First-principles data

| formula | symmetry | system | functional | remark | result | measured |
|---|---|---|---|---|---|---|
| Au2AgIn | I4/mmm | - | optB86b-vdW | - | volume per atom 18.4 Å³/atom | - |
| Ag2PdAu9 | C2/m | - | mBEEF | doubtful: it includes the strain energy of another functional's geometry | formation energy from the elements -0.07 eV/atom | - |
| Mo$_2$Re$_2$S$_3$Te$_5$ | P3m1 | P = 2 GPa | r2SCAN+rVV10 | - | volume per atom 21.5 Å³/atom | - |
| C3H5AuClN | P21/m | - | MACE-MPA-0+D3(BJ) (machine-learned potential) | - | G$_{VRH}$ 3.25 GPa; modulus of elasticity (Hill average) 8.75 GPa; Poisson's ratio (Hill) 0.348 | - |
| WO2 | R3m | - | DFT (LDA) | - | theoretical band gap 0.98 eV | - |
| PdPt$_4$Ni$_3$ | I4/mmm | - | AM05 | doubtful: it includes the strain energy of another functional's geometry | formation energy from the elements -0.06 eV/atom | - |
| CS$_2$ | P4$_2$/mnm | P = 2 GPa | r2SCAN+rVV10 | - | minimum optical phonon frequency ω$_{min}$ at the Γ point (imaginary modes negative) 81.55 cm-1 | - |
| η-AuSn4 | Ccce | - | MACE-MPA-0 (machine-learned potential) | - | formation energy from the elements -0.08 eV/atom | AuSn4 (η, Aea2): formation enthalpy = -38.7 kJ/mol (273 K) |
| CsHBr$_2$ | I4/mcm | +1.5% shear deformation between [110] and [001] | DD-r2SCANH | - | theoretical smallest valence-to-conduction band gap at the same k-point 7.340 eV | - |
| NpNi$_2$Ge$_2$ | P4/mmm | uniaxial [001] strain of +1.5% | DFT-PBEsol | doubtful: the reference from which the result counts may be unsound | energy relative to the unstrained structure 0.398 meV per atom | - |
| Na2CaHfTe4 | P2/m, #10 | biaxial ε_∥ = +2%, (010) plane | HLE16 | - | theoretical band gap 0.53 eV | - |
| K$_2$PtI$_6$ | P4/mnc | - | rSCAN | - | hole eff. mass (directional harmonic avg.) 0.929 m_e | - |
| HgZr2Mo | P4/mmm | - | AM05 | - | theoretical band gap 0.00 eV | - |
| CO$_2$ | Pnma | P = 2 GPa | TPSS | - | theoretical band gap 7.16 eV | - |
| TeAsBr | P3m1 | - | PBEsol+D3(BJ) | - | formation energy from the elements -0.37 eV/atom | - |
| PbSnS2 | Amm2 | +1% biaxial strain in the (001) plane, other dimensions held | DFT (LDA) | - | theoretical band gap 0.54 eV | unstrained PbSnS2 (Pnma): optical gap = 1.05 eV |